PBEsol predicts that ordered ZrCoP0.5Sb0.5 (space group R3m, #160) (remark: doubtful: it includes the strain energy of another functional's geometry) has an E_f of -0.9 eV/atom.
SevenNet-l3i5 (machine-learned potential) gives GaAlO3 (space group R-3) an E_f of -2.4 eV/atom.
r2SCAN gives In2Al8P5Sb4As (space group Cm) an E_f of -0.4 eV/atom.
SevenNet-l3i5 (machine-learned potential) predicts that TaHfSi (space group Ima2, #46) has an E_f of -0.6 eV/atom.
Experimentally, SiO2 (P42/mnm) has a formation enthalpy of -874.4 kJ/mol (stishovite, 298 K). MACE-MPA-0 (machine-learned potential) predicts that stishovite (SiO2) has an E_f of -2.8 eV/atom.
PET-OMAD-S (machine-learned potential) gives Cd4CsP3 (space group R-3m, #166) an E_f of -0.2 eV/atom.
When Ni2Ge (Pnma) is measured, the formation enthalpy is -110.1 kJ/mol. SevenNet-l3i5 (machine-learned potential) predicts that Ni2Ge (space group Pnma) has an E_f of -0.3 eV/atom.
PET-OMat-S (machine-learned potential) predicts that a sheet of GeC (space group P-6m2, #187) (1 layer) (remark: doubtful: it includes the strain energy of another functional's geometry) has an E_f of 0.8 eV/atom.
PBEsol predicts that Ba2SiGe3 (space group C2221) has an E_f of -0.5 eV/atom.
SevenNet-0 (machine-learned potential) predicts that ordered Mg0.25Zn0.75O (space group Cm, #8) has an E_f of -1.8 eV/atom.
LAK gives ordered Ta1.5Nb1.5P2N (space group C2, #5) (remark: doubtful: it includes the strain energy of another functional's geometry) an E_f of -0.8 eV/atom.
PBEsol predicts that ordered PbHf0.5Ti0.5O3 (space group P4/mmm, #123) has an E_f of -2.4 eV/atom.
vdW-DF predicts that ilmenite-type ZnGeO3 (remark: doubtful: it includes the strain energy of another functional's geometry) has an E_f of -1.6 eV/atom.
LDA gives BiRu3Hf3AsP (space group P-6, #174) an E_f of -0.7 eV/atom.
PET-OMAD-S (machine-learned potential) predicts that AgAuHg2Te2I2 (space group Pmc21) has an E_f of -0.2 eV/atom.
PET-OMat-S (machine-learned potential) gives GaZnPtSr (space group R3m, #160) an E_f of -0.6 eV/atom.
PBE+D3 predicts that ordered In0.5Ga0.5Sb (space group P3m1, #156) (remark: doubtful: it includes the strain energy of another functional's geometry) has an E_f of -0.1 eV/atom.
PBE predicts that SnHfO4 (space group Cmmm, #65) has an E_f of -2.5 eV/atom.
LDA predicts that TiWC (space group P3m1) (remark: doubtful: it includes the strain energy of another functional's geometry) has an E_f of -0.5 eV/atom.
In the lab, Ag0.5Au0.5 (alloy, Fm-3m) shows a formation enthalpy of -0.95 kcal/mol (solid solution). PBE gives L10 AuAg an E_f of -0.1 eV/atom.
LDA predicts that Ti2SO (space group Imm2) (remark: doubtful: it includes the strain energy of another functional's geometry) has an E_f of -2.1 eV/atom.
PBE predicts that ordered SrZr0.5Ti0.5O3 (space group I4/m, #87) (remark: doubtful: it includes the strain energy of another functional's geometry) has an E_f of -3.2 eV/atom.
MACE-MPA-0 (machine-learned potential) predicts that Sn3SiGe8 (space group P31m) has an E_f of 0.0 eV/atom.
When AlP (F-43m) is measured, the formation enthalpy is -166.5 kJ/mol (single crystal, 298 K). r2SCAN predicts that zinc-blende AlP (space group F-43m) has an E_f of -0.7 eV/atom.
PBE gives Pb3S2Se (space group P-3m1, #164) (remark: doubtful: it includes the strain energy of another functional's geometry) an E_f of -0.5 eV/atom.
MACE-MPA-0+D3(BJ) (machine-learned potential) gives Al2GeSiO7 (space group Cm) an E_f of -2.8 eV/atom.
MACE-MPA-0+D3(BJ) (machine-learned potential) gives ordered Mg0.5Zn0.5O (space group R-3m, #166) an E_f of -2.2 eV/atom.
In the lab, GaS (P63/mmc) shows a formation enthalpy of -50 kcal/mol, or -1.08 eV/atom (298 K). PBE+D3 predicts that GaS (space group R-3m, #166) (remark: doubtful: it includes the strain energy of another functional's geometry) has an E_f of -0.7 eV/atom.
r2SCAN gives In3AlGa2P3As3 (space group P31m) an E_f of -0.4 eV/atom.
MACE-MPA-0 (machine-learned potential) gives Zn2CdSSe2 (space group P1) an E_f of -0.7 eV/atom.
Measurements on ZnCl2 (I-42d) find a formation enthalpy of -1.435 eV/atom (α, 298 K). PBE+D3 gives ZnCl2 (space group I-42d, #122) (remark: doubtful: it includes the strain energy of another functional's geometry) an E_f of -1.2 eV/atom.
PET-OMat-S (machine-learned potential) predicts that SnZnCu2SSe3 (space group P1, #1) has an E_f of -0.4 eV/atom.